Within B3LYP-D4/C-PCM with 12 explicit outer waters, aqueous-phase [Pd(NH3)(H2O)3]2+ (SP-4 geometry, singlet spin state) is found to have an average Pd–N distance for coordinated ammonia of 2.023 Å, a mean Pd–O(H2O) bond length of 2.050 Å, a hydrogen-bond number NHB (donor: solute, acceptor: outer waters) of 7 and a number of H-bonds accepted by the solute from the outer waters of 2.